MACE-MPA-0 (machine-learned potential) run on AsAuCaO6Sr in Cm finished: cell volume per atom = 13.4 Å3/atom
HSE06 run on Ti2W in P21/m (remark: doubtful: it includes the strain energy of another functional's geometry) finished: formation energy per atom = 0.07 eV/atom
r²SCAN run on Ti8C5 in R-3m, Zn substituting for Ti (3-fold site), 1 in 16 finished: energy of substitution = 2.05 eV
HSE06 run on Hg3S2Te in Cc, (010) surface, 6.5 Å film finished: calculated smallest direct gap = 1.684 eV
r²SCAN+rVV10 run on Cr2O8SrY in I-4m2, Mn replacing Cr (site 2 of 2), substitution level 1/6 finished: near-Fermi-level density of states (DOS, window half-width ≈ 0.4 eV) = 0.314 states/eV per atom, spin polarization around the Fermi energy = 88.61 %, total spin magnetic moment of the cell = 4 μB, largest single-site spin moment (m_max) = 1.538 μB
r²SCAN run on (001)-oriented Au2CaMg4 surface in P42/mnm, 11.1 Å thin film finished: average nearest-neighbour interatomic distance = 2.779 angstrom, separation of the film's two opposite outermost atomic planes = 8.898 angstrom, minimum interatomic distance = 2.681 angstrom
r²SCAN run on Co2PdAu6 in C2/m finished: density = 16.06 g cm⁻³, average nearest-neighbour interatomic distance = 2.749 angstrom, lattice parameter a = 9.061 angstrom, lattice constant b = 4.132 angstrom, c = 8.386 angstrom, conventional unit cell angle β = 112.1 degrees
PBEsol run on ordered Cd0.8Zn0.2S0.8Te0.2 in I-4m2 (remark: without LO-TO splitting) finished: top zone-centre optical mode = 285 cm⁻¹
vdW-DF2 run on (100)-oriented BiTeU surface in P4/nmm, 4.3 Å thin film finished: work function φ = 4.51 eV
HSEsol run on LiNbO3-type O3TiZn finished: calculated largest energy gap near the Fermi level = 4.537 eV, calculated gap between the highest occupied and lowest unoccupied levels = 4.537 eV [measured: O3TiZn (R-3): band gap 3.1 eV]
r²SCAN run on FeGe2Y in R-3m, neutral Y vacancy, periodic cell with 32 atoms (remark: not the ground state) finished: near-Fermi-level density of states (DOS, window half-width ≈ 0.4 eV) = 0.505 states/eV per atom, spin polarization around the Fermi energy = -45.95 %, largest single-site spin moment (m_max) = 2.741 μB
TM run on CaNRh in P42/mmc finished: near-Fermi-level density of states (DOS, window half-width ≈ 0.4 eV) = 0.422 states/eV per atom
r²SCAN run on lacunar spinel GaMo4S8 in F-43m finished: spin polarization around the Fermi energy = -29.15 %, largest single-site spin moment (m_max) = 0.191 μB
HSE06 run on (100)-oriented Al4Ir3Rh surface in I4/mmm, 4.2 Å thin film (remark: doubtful: it includes the strain energy of another functional's geometry) finished: surface energy per unit area = 2.43 J/m²
MACE-MPA-0 (machine-learned potential) run on PtScZn in Cmcm, neutral B in an interstitial position, 36-atom host supercell, chemical potentials taken from the elemental phases finished: E_form = 1.34 eV
LDA run on Fe6In2B in P-62m finished: net spin moment = 1.43 μ_B/atom
r²SCAN run on Al4CdSb4Se in Cm finished: strong-absorption onset (α = 10 μm⁻¹) = 2.554 eV, R(589 nm) = 32.29 %, index of refraction at 589 nm = 3.627, optical extinction coefficient at a wavelength of 589 nm = 0.132, index of refraction at 193 nm = 1.062, optical extinction coefficient at a wavelength of 193 nm = 2.273
r²SCAN run on AgBa2Pd3Zn4 in C222 finished: near-Fermi-level density of states (DOS, window half-width ≈ 0.4 eV) = 0.408 states/eV per atom, GH = 13.53 GPa, Young's modulus E in the Hill approximation = 37.69 GPa, isotropic Poisson ratio (VRH) = 0.392, polycrystalline P-wave velocity = 3.207 km s⁻¹, shear sound speed (polycrystalline) = 1.349 km s⁻¹
r²SCAN+rVV10 run on (100)-oriented BGa2N3 surface in Imm2, 5.9 Å thin film finished: calculated smallest direct gap = 2.575 eV
SevenNet-l3i5 (machine-learned potential) run on Sc2Te3 in P21/m finished: minimum optical phonon frequency ω_min at the Γ point (imaginary modes negative) = 44.45 cm⁻¹
r²SCAN run on TeZn in P6422, Au replacing Zn, substitution level 1/12 finished: calculated largest energy gap near the Fermi level = 0.644 eV, calculated gap between the highest occupied and lowest unoccupied levels = 0.000 eV [measured: undoped TeZn (sphalerite, F-43m): band gap 2.25 eV (at Γ)]
r²SCAN run on Ca4PdPt2 in R-3m finished: K0 = 57 GPa
LDA run on Sc6Sn2O in Fm-3m, neutral Sn vacancy, 36-atom cell finished: near-Fermi-level density of states (DOS, window half-width ≈ 0.4 eV) = 1.147 states/eV per atom
HSE06 run on LaPd6Si4 in P-6m2, Ge substituting for Si (9-fold site), 1 in 12 finished: near-Fermi-level density of states (DOS, window half-width ≈ 0.4 eV) = 0.359 states/eV per atom
OFR2 run on PdTiZn2 in F-43m, Ag replacing Pd, substitution level 1/8 (remark: doubtful: it includes the strain energy of another functional's geometry) finished: energy of substitution = 1.31 eV
LDA run on RhSb2Zr6 in P31m finished: near-Fermi-level density of states (DOS, window half-width ≈ 0.4 eV) = 0.846 states/eV per atom
PBEsol run on Al6Cu in I4/mmm, Co replacing Cu, substitution level 1/5 finished: energy of substitution = -0.88 eV
HSE06 run on (010)-oriented AgCo2F8Ni surface in Cmmm, 10.2 Å thin film (remark: not the ground state; doubtful: it includes the strain energy of another functional's geometry) finished: surface energy per unit area = 0.24 J/m²
M11-L run on La5Co2Te in Fmmm, I substituting for Te, 1 in 4 (remark: doubtful: the cells may differ in a second way, such as a distortion that only some of them made, so their differences needn't come from the stated change) finished: near-Fermi-level density of states (DOS, window half-width ≈ 0.4 eV) = 0.945 states/eV per atom
r²SCAN run on ordered Hf0.5Zr0.5S2, neutral S vacancy (next to 1 Hf and 2 Zr) in a sheet, periodic cell with 24 atoms finished: thickness excluding van der Waals radii = 3.134 angstrom, average displacement of first-nearest-neighbor atoms away from the defect site = 0.389 angstrom, maximum host-atom displacement = 0.394 angstrom
PBEsol+D3(BJ) run on AlIn5Sb6 in P-4m2, Bi replacing Sb (site 2 of 3), substitution level 1/24 finished: calculated gap between the highest occupied and lowest unoccupied levels = 0.000 eV
PBEsol run on Ti6PtSn2 in P-62m, Cd substituting for Sn, 1 in 6 (remark: doubtful) finished: energy of substitution = 1.51 eV